DFT results

r²SCAN+U gives Sr2CoSi2O7 in P-421m a ΔG(*OH) of 0.82 eV, an OER overpotential of 0.55 V, a ΔG_O* − ΔG_OH* of 1.78 eV and a distance of the descriptor ΔG(*O) − ΔG(*OH) from 1.6 eV of 0.18 eV.
r²SCAN+U gives cobalt(II) chromite spinel a ΔG(*OH) of 0.27 eV, an OER overpotential of 0.56 V, a ΔG_O* − ΔG_OH* of 1.79 eV and a distance of the descriptor ΔG(*O) − ΔG(*OH) from 1.6 eV of 0.19 eV.